Simulation summary

According to r2SCAN, Hf21TlGe2C14Sb12 [No. 148] has a bulk modulus of 46 GPa. At the r2SCAN level, PaPdGa4Sn [Pmm2] shows a bulk modulus of 103 GPa. At the r2SCAN+rVV10 level, Sr2Ga2Ge2O [P63/mmc] shows a bulk modulus of 63 GPa. According to r2SCAN+U+rVV10, nickel nitrate [No. 205] has a bulk modulus of 59 GPa. According to r2SCAN, Mg3Ni2 [No. 213] has a bulk modulus of 82 GPa. According to r2SCAN, KNiCu5AlAs2 [No. 160] has a bulk modulus of 74 GPa. At the r2SCAN+U level, Bi4CrWO12 [No. 5] shows a bulk modulus of 68 GPa. According to r2SCAN+U, ilmenite-type CuVO3 [R-3] has a bulk modulus of 147 GPa. According to r2SCAN+rVV10, CaMgMo6S8 [No. 2] has a bulk modulus of 77 GPa. At the r2SCAN level, LiBaPd [No. 129] shows a bulk modulus of 28 GPa. According to PBEsol, MgSc2O4 [No. 227] has a bulk modulus of 153 GPa. At the r2SCAN level, Sr5Ru8O24(O2)2 [P-1] shows a bulk modulus of 82 GPa. According to r2SCAN, La3YSi4O13 [No. 2] has a bulk modulus of 128 GPa. At the r2SCAN+rVV10 level, InGeAsS [No. 186] shows a bulk modulus of 33 GPa. At the r2SCAN level, PbScS2 [R-3m] shows a bulk modulus of 58 GPa. According to r2SCAN, Fe3Ge [No. 221] has a bulk modulus of 167 GPa. At the r2SCAN level, HfNiH3 [No. 63] shows a bulk modulus of 172 GPa. At the r2SCAN level, Sc2(CN2)3 [P63/mcm] shows a bulk modulus of 42 GPa. According to r2SCAN+rVV10, CoTe3 [No. 58] has a bulk modulus of 63 GPa. At the r2SCAN level, Ti7Al13 [Pmmm] shows a bulk modulus of 117 GPa. At the r2SCAN level, Sr3Nb4O12 [Im-3] shows a bulk modulus of 185 GPa. According to r2SCAN, Tb6Zr6N11 [No. 162] has a bulk modulus of 193 GPa. According to r2SCAN, Ga5O7 [No. 7] has a bulk modulus of 139 GPa. At the r2SCAN level, Ti2AuN MAX phase shows a bulk modulus of 191 GPa.